{"formula": "YMn₄Am₃O₁₂", "sg": "Pm", "xc": "DFT-HSE06", "magnitude of the largest Am magnetic moment within atomic spheres [μ_B]": 5.41, "magnitude of the largest Mn magnetic moment within atomic spheres [μ_B]": 3.31}
{"formula": "PtIn₃Ga₃Ge₂", "sg": "P6̄2m", "xc": "DFT-r2SCAN", "interband imaginary permittivity ε″ at 0.5 eV": 148, "interband imaginary permittivity ε″ at 0.75 eV": 102, "interband imaginary permittivity ε″ at 1 eV": 86, "interband imaginary permittivity ε″ at 1.25 eV": 76, "interband imaginary permittivity ε″ at 1.5 eV": 50, "interband imaginary permittivity ε″ at 2 eV": 34}
{"formula": "NdAsO₄", "sg": "I4₁/a", "xc": "DFT-HSE06", "remark": "4f levels left out", "calculated band-gap energy [eV]": 6.21}
{"formula": "Y₂CuAg", "sg": "Fm3̄m", "xc": "DFT-r2SCAN", "DOS at EF [per eV per atom]": 0.56}
{"formula": "Ba₂Rh₃", "sg": "Cmce", "xc": "DFT-r2SCAN", "mean atomic volume [Å^3/atom]": 24.4}
{"formula": "Fe5GaAl2", "sg": "I4/mmm", "xc": "DFT-r2SCAN", "crystallographic density Dx [g/cm^3]": 6.67}
{"formula": "CaAu₆Al", "sg": "P4/mmm", "xc": "DFT-r2SCAN", "remark": "elastically unstable", "elastic modulus c11 [GPa]": 94.5, "elastic modulus c12 [GPa]": 110, "elastic modulus c13 [GPa]": 94.0, "elastic modulus c33 [GPa]": 148, "elastic modulus c44 [GPa]": 31.1, "elastic modulus c66 [GPa]": 17.1}
{"formula": "CrRhP", "sg": "Pnma", "xc": "DFT-r2SCAN", "3d-projected local density of states at the Fermi level per eV per chromium atom": 0.17, "4d-projected local density of states at the Fermi level per eV per rhodium atom": 0.14, "3p-projected local density of states at the Fermi level per eV per phosphorus atom": 0.064}
{"formula": "Cu₆Ga₆Sn", "sg": "Immm", "xc": "DFT-r2SCAN", "interband imaginary permittivity ε″ at 0.5 eV": 107, "interband imaginary permittivity ε″ at 0.75 eV": 73, "interband imaginary permittivity ε″ at 1 eV": 65, "interband imaginary permittivity ε″ at 1.25 eV": 68, "interband imaginary permittivity ε″ at 1.5 eV": 44, "interband imaginary permittivity ε″ at 2 eV": 30}
{"formula": "CaScZr₂N₄", "sg": "Imma", "xc": "DFT-r2SCAN", "mean atomic volume [Å^3/atom]": 12.4}
{"formula": "NaEr(SO4)2", "sg": "P21/m", "xc": "DFT-r2SCAN", "energy offset between the first and second valence bands [eV]": 0.00}
{"formula": "RbAgMgS₂", "sg": "Cmme", "xc": "DFT-HSE06", "calculated band-gap energy [eV]": 3.19}